Simulation summary

We ran PBE on the (11-20) surface plane of Ga2PAs (space group P3m1, #156) (3.9-Å-thick slab) (remark: doubtful: it includes the strain energy of another functional's geometry) and found that its surface energy is 0.47 J/m2. We ran r2SCAN+D3(BJ) on Mg_Li in LiAlO2 (space group P41212, #92) (1/8 substitution) and found that its calculated widest gap near the Fermi level is 4.980 eV and its calculated gap between filled and empty levels is 0.000 eV. When Mg4TeS3 (space group Pm-3m, #221) is calculated with PET-OMAD-S (machine-learned potential), the transverse speed of sound in a polycrystal is 3.586 km/s and the elastic Debye temperature is 437.7 K. We ran PBEsol on a sheet of Sc2InAl3S3Te6 (remark: doubtful) and found that its work function is 5.18 eV. We ran PBE on neutral Vac_Mo in W4MoN5 (space group P-6m2, #187) (supercell size: 40 atoms) and found that its mean outward shift of the defect site's first shell of neighbours is -0.001 Å and its largest shift of a host atom is 0.130 Å. When Bi_Sb (site 4 of 6) in Sb2STe2 (space group P1, #1) (1/12 substitution) is calculated with PBE+D3(BJ), the lattice constant a is 4.154 Å, the lattice constant b is 10.16 Å, the lattice constant c is 10.95 Å, the mean distance from the doped site to its nearest neighbour is 2.779 Å and the change in volume per atom is 0.693 %. Experimentally, CdO (Fm-3m) has an optical gap of 2.2 eV. We ran HSE06 on CdO (space group F-43m, #216) and found that its calculated band gap is 1.00 eV. When neutral Vac_Ge (site 2 of 2) in GeSi2N4 (space group Pm, #6) (supercell size: 28 atoms) is calculated with HSE06, the calculated widest gap near the Fermi level is 3.199 eV, the calculated gap between filled and empty levels is 0.000 eV, the net spin moment of the cell is 4 μB and the largest spin moment on one atom is 0.790 μB. When a sheet of Ga2SeS (space group P3m1) (2 layers) is calculated with r2SCAN+D3(BJ) (remark: doubtful), the ionization energy is 5.74 eV. We ran PBEsol on the (11-20) surface of YAlO3 (space group R-3c) (8.0 Å film) (remark: doubtful: it includes the strain energy of another functional's geometry) and found that its surface energy is 1.61 J/m2. We ran PET-OMat-S+D3(BJ) (machine-learned potential) on a neutral Cl vacancy (site 1 of 2) in Na3Li3Cl4I2 (space group P2/m) (24-atom cell, from the pure elements) and found that its formation energy is 4.94 eV. We ran r2SCAN+D3(BJ) on a two-dimensional (2D) nanosheet of HfSSe (space group Cm, #8) (1-layer-thick film) and found that its ionization energy is 6.15 eV.